{"compound": "diamond(100)-2×1, clean, symmetric-dimer model", "system": "C atom (in C2H5O; bonded to 2 H, O and C) of reacted EtOH (split into C2H5O (on C) and H (on C)), coverage 0.99 per nm²", "method": "PBEsol ΔSCF on r²SCAN+rVV10 geometries", "remark": "not checked against measurements; other products may be lower", "core-level C 1s binding-energy shift (relative to C bonded to 2 H, O and C in gaseous EtOH) [eV]": -0.74}
{"compound": "SiH2Cl2 adsorbed on GaN(10-10), with one OH on each top Ga and one H on each top N", "system": "coverage 1.01 per nm², intact", "method": "ωB97M-V//r²SCAN+rVV10", "remark": "not checked against measurements; at best metastable, as a reacted form is lower in r2SCAN+rVV10", "adsorption energy (negative if bound) [eV]": -0.82}
{"compound": "one carbon atom introduced into the amorphous W36Si14N50 structure", "system": "mean over cells, at the most stable site", "method": "DFT (r2SCAN)", "remark": "a most stable site has a host atom moved to another place, and a lower one may have been missed; a learned potential made the glass", "distance from C to the nearest host atom [Å]": 1.84, "coordination number of C": 5}
{"compound": "amorphous SrTiO3 network", "system": "reaction Ti-O + HCl → Ti-Cl + H-O of one molecule with one Ti-O bond, at one 1.8 Å bond picked for a low transition state, with the attacked Ti bonded to 5 O, and the leaving O to 2 Ti and 1 Sr at angles of 95° and 143° to the bond, in the product", "method": "r²SCAN+rVV10", "remark": "a learned potential made the glass; other bonds change too; the molecule falls apart with no barrier; the attacked bond doesn't fully break", "Bader charge of the attacked Ti [e]": 2.25, "Bader charge of the leaving O [e]": -1.37, "Bader charge of the molecule's Cl [e]": -0.78, "Bader charge of the transferred H [e]": 0.64}